Calculated properties

AlCl2F adsorbed on Al/Ni-terminated NiAl(110) was studied in rev-vdW-DF2, where its shortest adsorbate-to-substrate Al–Ni bond distance equals 2.33 Å, its d_min(Al_ads-Al_surf) equals 2.86 Å, its shortest adsorbate-to-substrate Cl–Al bond distance equals 2.50 Å, its shortest adsorbate-to-substrate F–Al bond distance equals 1.91 Å, its length of the longest Al-Cl bond within the adsorbed species equals 2.26 Å and its Al-F bond length of the adsorbed species equals 1.82 Å.